Simulation summary

t-phase HfO₂ (space group P42/nmc) with 9.38 cation% Y and 9.38 cation% V (zero stress, one Hf₂₆Y₃V₃O₆₄ special quasirandom structure (SQS)) was studied in HSE06 on r²SCAN+rVV10 geometries (remark: not checked against measurements), where its calculated band gap (counting any defect levels) equals 3.56 eV.
An O atom (bonded to 3 Ga; 2.86 Å from the defect) at an O vacancy holding one H (charge -1; as H on metal; the missing O was bonded to 1 In and 2 Ga; nearest metals Ga at 1.8 Å, Ga at 2.0 Å, In at 2.5 Å, Zn at 3.3 Å and Ga at 3.4 Å) in amorphous In-Ga-Zn-O (In:Ga:Zn = 1:4:1) was studied in HSE06 on r²SCAN geometries (remark: such values missed their lab check; a learned potential made the glass; it may ionize in a larger cell; metals trap two of the electrons, and in HSE06 such forms are almost never as stable as charge +1), where its nuclear quadrupole coupling constant C_Q of ¹⁷O equals 5.50 MHz.